First-principles data

monoclinic HfO2 (P21/c), Zr on Hf's site next to a vacancy of O, on the O site with 4 Hf neighbours at a mean 2.20 Å, net spin 0 μB at charge 0 and 1 μB at charge -1
functional: DD-r2SCAN
(0/−) CTL above the VBM: 5.62 eV
(0/−) CTL below the CBM: 0.96 eV

cubic gallium antimonide, tungsten substituting for gallium
functional: r2SCAN+rVV10 with HSE06 band edges
remark: an unsure finite-size correction; such peaks were too low in GaN
peak photon energy emitted if hole capture by the 0 charge state is radiative: 0.32 eV

amorphous phase of In-Ga-Zn-O with 1:1:2 cation stoichiometry, Zn atom (neighbours O at 1.92, 1.93 and 1.96 Å; H at 1.70 Å; nearest metal Zn at 2.79 Å; 1.7 Å from the defect) at an O vacancy holding two H (charge +1; as two H on metals; the missing O was bonded to 1 Ga and 2 Zn; nearest metals Ga at 1.9 Å, Zn at 2.0 Å, Zn at 2.2 Å, Zn at 3.2 Å and Ga at 3.3 Å)
functional: LAK on r2SCAN geometries
remark: a learned potential made the glass; the structure isn't a minimum in HSE06; the isotropic part lacks core polarization; this form is never the stable one in HSE06
isotropic ⁶⁷Zn hyperfine coupling constant: -7.3 MHz
⁶⁷Zn hyperfine principal value (smallest in magnitude): 13.2 MHz
principal value of A(⁶⁷Zn) with the second-largest magnitude: -13.4 MHz
zinc-67 principal hyperfine parameter A of largest magnitude: -21.9 MHz

the aqueous cleavage of the Ge-Ge bond of GeH2(GeH3)-GeH3 (a cluster model of germanium) by acid hydrolysis with H3O⁺, 3 further explicit waters, etchant at 1 mol/L, direct path with no adduct
functional: LC-ωPBE-D3(BJ)/SMD//B3LYP-D4
remark: this method missed its lab check; the change with temperature is unreliable; ωB97M-V's barriers for Ge and SiGe are far above those from measured etch rates
common logarithm of the transition-state theory (TST) rate per bond per second in 1 molar etchant at 80 °C: -18.4
common logarithm of the transition-state theory (TST) rate per bond per second in 1 molar etchant at 160 °C: -14.4

wurtzite GaN with Sb on 33.3% of the cation sites, stress-free, one quasi-random Ga32Sb16N48 cell
functional: DFT-r2SCAN
remark: not checked against measurements
clamped static relative permittivity perpendicular to the c axis: 15.76
static relative permittivity εr along c at constant strain: 24.08

cassiterite (tin dioxide), interstitial hydrogen atom
functional: DD-RSH-CAM
closest hydrogen–oxygen distance, charge state +1: 0.96 Å

LuNi2Si2 (I4/mmm), (100) top surface, current in that plane and perpendicular to [010], single crystal with fully diffuse surfaces
functional: r2SCAN + a Boltzmann size-effect model
remark: not checked against measurements; its bulk resistivity comes from a calculation that missed its lab check
295 K resistivity of a 5 nm-thick film: 17.2 μΩ cm
295 K resistivity of a 10 nm-thick film: 14.3 μΩ cm
295 K resistivity of a 20 nm-thick film: 12.8 μΩ cm

an extra In atom in amorphous SiBCN with 8% H, charge +3, Fermi level at mid-gap, mean over cells' lowest sites
functional: DD-PBE0 on r2SCAN geometries
remark: not checked against measurements; the glass is a bond-switching model; the guest binds to a flaw of the glass in some cells; the glass settled further in some cells
incorporation energy relative to an isolated In atom: -0.21 eV

gaseous CH3C(CH2)C(O)OCH2
functional: ωB97M-V//ωB97X-D3(BJ)
remark: not checked against measurements; a structure keeps a stray imaginary mode
adiabatic electron affinity EA_ad: 0.59 eV

F_i in a-Ga2O3, EF = E_CBM, μ = ½E(F2)
functional: DFT-r2SCAN
remark: a learned potential made the glass; not checked against measurements
SD of E_form over sites (charge state -1): 0.24 eV

Pca2_1 Hf0.5Zr0.5O2:(La,Sc) with 3.12% La and 3.12% Sc on the cation sublattice and 1.56% charge-compensating V_O on the O sublattice, σ = 0, single SQS configuration, Hf15Zr15LaScO63
functional: DFT-HSE06
remark: not checked against measurements
average high-frequency dielectric constant ε∞: 4.52

SiGe (F-43m) with Al on 3.7% of the Ge sites (8.7×10²⁰ cm⁻³), ordered alloy, periodic array of neutral dopants, at the undoped r2SCAN lattice, no spin-orbit coupling
functional: HSE06 on r2SCAN geometries
remark: this method missed its lab check
calculated bandgap shift of the undoped host with the same number of holes and a uniform compensating background: -0.012 eV
m*h,opt of the undoped host at matched carrier density with jellium compensation: 0.326 m_e
unscreened free-carrier plasma energy of the dopant-free host under p-type jellium doping to the same carrier concentration: 1.92 eV

2-atom Al nucleus on a substrate-free MoS2 monolayer with one S vacancy for every 16 top S sites, lowest-energy structure found, unreacted with the surface
functional: r2SCAN+rVV10
remark: this method missed its lab check; each separated part has a vacancy of its own; the flat form isn't level
per-atom dissociation energy of the supported cluster into isolated adatoms: 0.13 eV
dissociation energy for loss of one atom as an isolated adatom: 0.26 eV

niobium trialuminide (I4/mmm), mode I cleavage on (110), D022 structure, cut between atomic planes 1.35 Å apart, with Al outermost on one side and Nb and Al on the other
functional: DFT-r2SCAN
remark: r2SCAN probably overstates the clean faces' magnetism
rigid decohesion energy at an opening of 0.15 Å: 0.130 J/m²
rigid decohesion energy at an opening of 0.3 Å: 0.448 J/m²
rigid decohesion energy at an opening of 0.45 Å: 0.872 J/m²
rigid decohesion energy at an opening of 0.6 Å: 1.342 J/m²
rigid decohesion energy at an opening of 0.65 Å: 1.502 J/m²
rigid decohesion energy at an opening of 0.8 Å: 1.977 J/m²

Cl-terminated Si(001)-(2×1) with rebonded SB steps, reaction SiCl2(g) + Cl* → SiCl3* (insertion in a surface bond) at a surface Si atom that is rebonded to a step, surface supercell of 4.73 nm²
functional: HSE06-D3(BJ)//r2SCAN+rVV10 with a ωB97M-V cluster correction
remark: not checked against measurements
adsorption energy before reaction (negative if bound): -0.56 eV
reaction energy ΔE, separated reactants → product: -1.87 eV

the reaction Mo((CH3)3CN)2(N(CH3)2)2* → Mo(CH3C(CH2)(CH3)N)((CH3)3CN)(N(CH3)2)2* + H* on Mo(110) precovered with 4.6 O per nm², 1.75 nm² cell
functional: rev-vdW-DF2
transition-state C–H bond length for the bond being broken: 1.62 Å
TS imaginary mode frequency with a frozen slab (absolute value): 1031 cm-1
net charge on the adsorbate at the saddle point (Bader partitioning): -1.63 e
zero-point vibrational energy correction to the forward reaction barrier: -0.15 eV

interstitial N in a stack of monoclinic HfO2(001) between TiN(111) electrodes, 1.4 Å from the electrode's outer plane at interface 1, 6.3×10¹³ per cm²
functional: DFT-PBEsol
remark: one site in one model; not checked against measurements
formation energy at the metal gate Fermi level, chemical potential from N2 molecules: -3.08 eV

aqueous oxidation of the Si-Ge bond of SiH2(GeH3)-GeH3 (a cluster model of SiGe) by peracetic acid with HF, 3 more explicit waters, c(etchant) = 1 mol/L, etchant preassembled, oxidation in one step
functional: ωB97M-V/C-PCM//B3LYP-D4
remark: this method missed its lab check
reactant-complex free energy at 25 °C, referenced to the free reactants: 34.7 kJ/mol
Gibbs energy of the transition state relative to the separated reactants (Si-O forms, Ge-O forms, Si-Ge breaks, O-O breaks and 2 H transfers, 25 °C): 129.3 kJ/mol
G(product complex) − G(separated reactants) at 25 °C: -396.6 kJ/mol

amorphous phase of Al2SiO5, reaction Al-O + HF → Al-F + H-O of one molecule with one Al-O bond, for one 1.8 Å Al–O linkage taken as typical, its attacked Al having 4 bonds to O and its outgoing O having 1 to Si and 2 to Al, at 92° and 138° to the linkage
functional: r2SCAN+rVV10
remark: a learned potential made the glass
calculated band gap at Γ of the host cell before the molecule is added: 4.53 eV
calculated zone-center band gap of the supercell with the intact molecule next to the reaction site: 4.71 eV
calculated electronic gap of the cell at k = 0 in the transition state (TS): 4.61 eV
calculated Eg(Γ) of the product cell: 4.44 eV

[Ta(C6H4O2)(OH)3(H2O)] in water, distorted octahedral, singlet, ligand bound by 2 phenolic O; ligand, in any protonation state: catecholate
functional: ωB97M-V/SMD//B3LYP-D4 with no outer waters
intrinsic atomic orbital partial charge on tantalum: 1.99 e
intrinsic atomic orbital charge on the catecholate ligand: -1.04 e
mean partial charge per coordinated hydroxide in the intrinsic atomic orbital basis: -0.37 e
IAO fragment charge of coordinated H2O: 0.18 e
maximum hydrogen IAO charge: 0.441 e

post-reaction complex of the gas-phase protolysis WCl5 + N2H4 → W(NH2NH)Cl4 + HCl, in the doublet electronic state
functional: PW6B95-D3(BJ)//ωB97X-D3(BJ)
remark: not checked against measurements; strong spin-orbit coupling is left out
relative enthalpy at 298 K (vs. separated reactants): -67.8 kJ/mol

a-In-Ga-O (cation ratio In:Ga = 1:5), O atom (bonded to 1 In and 2 Ga; 2.90 Å from the defect) at an O vacancy (charge 0; the missing O was bonded to 3 Ga; nearest metals Ga at 1.5 Å, Ga at 1.6 Å, Ga at 2.2 Å, Ga at 3.5 Å and Ga at 3.9 Å)
functional: LAK on r2SCAN geometries
remark: such values missed their lab check; a learned potential made the glass
¹⁷O quadrupolar coupling constant C_Q: 4.51 MHz

gaseous VOBr⁻, anion of: bromooxovanadium
functional: ωB97M-V//ωB97X-D3(BJ)
2S+1 (ground state): 4

an isolated pair of neutral Rh and Cs atoms, lowest electronic state found, head-on collision, by centre-of-mass energy
functional: scalar-relativistic CCSD(T)
remark: not checked against measurements; less sure, as one determinant describes the pair poorly
minimum internuclear distance at a collision energy of 300 eV: 0.982 Å